Compound & Symmetry & System & Functional & Result \\
\hline
C2K2MgO6 & R-3m, rhombohedral & neutral O vacancy defect, 44-atom supercell, referenced to the pure elements & DFT (PBEsol) & formation energy 5.03 eV \\
Au3Cu2 & - & (001)-cut slab, ~13 Å thick ({111} of the parent tetragonal lattice) & DFT-LDA & work function 5.23 eV \\
Al4PtRu(11-20) surface & R-3m, rhombohedral & slab thickness = 6.2 Å & DFT (PBEsol) & density of states within about 0.2 eV of the Fermi level 0.514 states/eV per atom \\
GeHfMo & P31m, trigonal & - & OFR2 & density of states within about 0.4 eV of the Fermi level 0.867 states/eV per atom \\
Nb5Ta8 & P-1, triclinic & neutral Ta vacancy defect (site 3 of 4), periodic cell with 26 atoms & HSE06 hybrid DFT & density of states within about 0.4 eV of the Fermi level 1.092 states/eV per atom \\
Al2GaNiRh2Ti3 & Amm2, orthorhombic & Nb-for-Ti substitution (site 1 of 2), Nb doping level: 11.1% & DFT-LDA & density of states within about 0.4 eV of the Fermi level 0.594 states/eV per atom \\
GePd4Se8 & I-4m2, tetragonal & - & r2SCAN meta-GGA & lattice constant a 7.498 Å; lattice constant c 10.60 Å \\
Au4MgYZn2(11-20) surface & R-3m, rhombohedral & slab thickness = 6.7 Å & r2SCAN meta-GGA & mean distance to the nearest neighbour 2.707 Å; distance between the film's outermost nuclei 5.000 Å; shortest distance between two atoms 2.649 Å \\
InGa4N5 & Imm2 & - & r2SCAN meta-GGA & lattice constant a 3.240 Å; lattice constant b 16.29 Å; lattice constant c 4.595 Å \\
Mo2TaTi & P4/mmm, tetragonal & neutral Ta vacancy defect, 32-atom supercell, referenced to the pure elements & r2SCAN meta-GGA & formation energy 3.70 eV \\
Al2BaLaO6 & Fm-3m, cubic & K-for-La substitution, 1 in every 4 substituted & r2SCAN meta-GGA & lattice constant a 7.709 Å; mean distance from the doped site to its 12 nearest neighbours 2.819 Å; change in volume per atom 0.560 % \\
V2Ni13 & P-1 & (001) surface, 12.3 Å film & HISS & work function 4.32 eV \\
Ge4Ni2Pd & R-3m, rhombohedral & Pt-for-Ni substitution, 1 in every 8 substituted & DFT (PBEsol) & density of states within about 0.4 eV of the Fermi level 0.357 states/eV per atom \\
CaLaRh2Sn4 & P-1, triclinic & - & N12 & density of states within about 0.4 eV of the Fermi level 0.461 states/eV per atom \\
O15Sb2Sr5Ta2 & P3m1, trigonal & - & HSE06 hybrid DFT & formation energy -2.66 eV per atom \\
D022 Al3V & - & Re-for-Al substitution (site 2 of 2), 1 in every 27 substituted & optB86b-vdW & density of states within about 0.4 eV of the Fermi level 0.472 states/eV per atom \\